First-principles data

DFT (LDA) predicts that MnS (#166) has a bulk modulus B$_0$ of 94 GPa. As measured, MnS (Fm-3m) has a bulk modulus of 81 GPa (298 K, isothermal).
PET-OMat-S (machine-learned potential) gives CsCl-type MnHg (#221) a bulk modulus B$_0$ of 81 GPa.
PET-OMat-S (machine-learned potential) predicts that ZrHfSi$_2$ (#11) has a bulk modulus B$_0$ of 144 GPa.
DFT (PBEsol) predicts that Ge6SSe3Te2 (Cm) has a bulk modulus B$_0$ of 46 GPa.
PET-OMAD-S (machine-learned potential) gives LiSbTe2 (R-3m) a bulk modulus B$_0$ of 30 GPa.
PET-OMat-S (machine-learned potential) gives Cu5S4Se (R3m) a bulk modulus B$_0$ of 81 GPa.
SevenNet-0 (machine-learned potential) predicts that Fe2CoPd2Ni3 (C2/m) has a bulk modulus B$_0$ of 120 GPa.
PET-OMat-S (machine-learned potential) predicts that Fe$_5$SnN$_6$ (#12) has a bulk modulus B$_0$ of 223 GPa.
PET-OMat-S (machine-learned potential) gives ScBi$_2$FeO$_6$ (#146) a bulk modulus B$_0$ of 103 GPa.
PBE+D3(BJ) gives GeS2 (Pa-3) a bulk modulus B$_0$ of 87 GPa. Experimentally, GeS2 (amorphous) has a bulk modulus of 13.5 GPa.
DFT (PBE) predicts that B$_{13}$Ge$_2$ (#166) has a bulk modulus B$_0$ of 151 GPa.
DFT (LDA) gives Cd$_2$ZnSeTe$_2$ (#44) a bulk modulus B$_0$ of 53 GPa.